DFT results

formula	space group	system	theory	remark	result
InAl2BP4	R3m, no. 160	-	PET-MAD-S 1.6 (machine-learned potential)	-	lowest optical phonon at the zone centre (negative if imaginary) 58.71 cm⁻¹
ordered Ge0.25Si0.75O2	C2/m, no. 12	(100)-plane biaxial strain: +2%	DFT (PBEsol)	-	lowest optical phonon at the zone centre (negative if imaginary) 218.7 cm⁻¹; mean electronic relative permittivity 3.750; long-wavelength refractive index (mean over directions) 1.936
Ga2Al2GeO8	Cm, no. 8	-	SevenNet-l3i5 (machine-learned potential)	-	lowest optical phonon at the zone centre (negative if imaginary) 115.7 cm⁻¹
rocksalt LiCl	Fm-3m, no. 225	-2% axial strain in the [111] direction	DFT (r2SCAN)	doubtful	lowest optical phonon at the zone centre (negative if imaginary) 195.8 cm⁻¹
ZB InAs	-	(110)-plane biaxial strain: +0.75%	SevenNet-l3i5 (machine-learned potential)	-	lowest optical phonon at the zone centre (negative if imaginary) 194.3 cm⁻¹
TlAlSSe	R3m	+2.25% biaxial strain in the (0001) plane, other dimensions held	PET-OMat-S (machine-learned potential)	-	lowest optical phonon at the zone centre (negative if imaginary) 32.85 cm⁻¹
ordered Si0.5Ge0.5O2	Cmmm, no. 65	-1.5% axial strain in the [001] direction	DFT (PBE)	-	lowest optical phonon at the zone centre (negative if imaginary) 180.2 cm⁻¹; mean electronic relative permittivity 3.897
NbP	P-6m2, no. 187	with the lattice vectors of MoP	DFT (PBE)	-	lowest optical phonon at the zone centre (negative if imaginary) 411.7 cm⁻¹
YScN2	C2/m	-	PET-MAD-S 1.6+D3(BJ) (machine-learned potential)	-	lowest optical phonon at the zone centre (negative if imaginary) 156.0 cm⁻¹
Hf4Ta2CN5	P-3m1	-	PET-OMAD-S (machine-learned potential)	-	lowest optical phonon at the zone centre (negative if imaginary) 55.19 cm⁻¹
Sn3N4	I-43d, no. 220	-	DFT (PBE)	-	lowest optical phonon at the zone centre (negative if imaginary) 76.21 cm⁻¹
Zr3Ge3N8	R-3m, no. 166	-	PET-OMAD-S (machine-learned potential)	-	lowest optical phonon at the zone centre (negative if imaginary) -25.61 cm⁻¹